Within PBEsol on HSE06 geometries, a phosphorus-for-nitrogen substitution in beta-Si$_3$N$_4$ in P6$_3$/m (charge -1, spin 1/2, on the N site with 3 Si at a mean 1.74 Å, about C1 symmetry, nucleus: Si with 4 N at 1.71 to 1.73 Å, 4.77 Å from the atom with the most spin) (remark: this charge is never the stable one) is found to have a net spin within the atom's Voronoi cell of 0.020 electrons.